wurtzite AlN [P63mc], O on N's site next to O on N's site, charge -1, spin 1/2, about C1 symmetry, nucleus: Al with 1 O at 1.80 Å, 2 N at 1.90 to 1.91 Å and 1 Al at 2.54 Å, 2.9 Å from the atom with the most spin by PBEsol on HSE06 geometries (remark: this charge is never the stable one) → e²qQ/h of ²⁷Al -3.15 MHz, Voronoi spin population of the atom 0.159 electrons
alpha-aluminum(III) oxide, complex of a zirconium dopant on an aluminum site and a zinc dopant on an aluminum site, charge +1, spin 1/2, about C1 symmetry, nucleus: Al with 6 O at 1.82 to 2.00 Å, 1.86 Å from the atom with the most spin by r2SCAN on HSE06 geometries → e²qQ/h of ²⁷Al -2.88 MHz, Voronoi spin population of the atom -0.007 electrons